Computed values

According to r2SCAN+SOC, Co3RuNi4Si4 in P-1 ((100) plane strained biaxially by -1%) has a density of states within about 0.4 eV of the Fermi level of 0.749 states/eV per atom. According to r2SCAN meta-GGA, Ta3W3Mo2 in Immm (+1.2% axial strain in the [001] direction) has a lattice constant a of 3.198 Å, a lattice constant b of 4.529 Å, a lattice constant c of 18.31 Å, a density of 16.11 g/cm³, a mean distance to the nearest neighbour of 2.740 Å and a shortest distance from Ta to its first shell of neighbours of 2.772 Å. At the r2SCAN meta-GGA level, CrFe3 in Pm-3n (remark: doubtful) shows an energy of formation of 0.10 eV/atom. According to GFN1-xTB (tight binding), a sheet of NbS2 (+2% uniaxial strain in its plane, at right angles to a shortest lattice vector) has a density of states within about 0.2 eV of the Fermi level of 1.204 states/eV per atom, an energy relative to the unstrained cell of 1.774 meV/atom and a uniaxial stress, positive in tension of 0.776 N/m. At the PET-MAD-S 1.6 (machine-learned potential) level, AuCu5Sn6 in C2/m ([001]–[010] shear strain: +6.75%) shows an energy relative to the unstrained cell of 5.925 meV/atom and a shear stress of 1.375 GPa. According to HSE06 hybrid DFT, Ag2Cd2InGa in Pm (remark: doubtful: it relaxed to a cell whose proportions differ from the given one's by over 8%) has a density of states within about 0.2 eV of the Fermi level of 0.286 states/eV per atom. According to HSE06 hybrid DFT, SiGeO4 in I-4 ([100]–[001] shear strain: +3.6%) has a mean electron mass of 0.53 m_e. At the HSE06+BSE level, Mg2ZnSnO4 in C2/m shows a binding energy of the lowest direct exciton of 0.475 eV, an energy of the lowest bright exciton of 1.321 eV and an onset of strong absorption (10 per μm) of 1.190 eV. At the DFT (PBEsol) level, Mg2In2O5 in P6_3/mmc shows a bulk modulus of 137 GPa. At the r2SCAN meta-GGA level, CoCu2 in P-3m1 shows a net moment of 0.58 μB/atom. According to HSE06 hybrid DFT, CaAgBi in P6_3mc has a computed band gap of 0.19 eV. According to SevenNet-l3i5 (machine-learned potential), In2BPAs2 in Imm2 has a shear modulus (Hill average) of 19.72 GPa, a Young's modulus (Hill average) of 50.48 GPa, a Poisson's ratio (Hill average) of 0.280, a Vickers hardness (empirical estimate) of 2.978 GPa, a longitudinal speed of sound in a polycrystal of 3.514 km/s and a transverse speed of sound in a polycrystal of 1.943 km/s.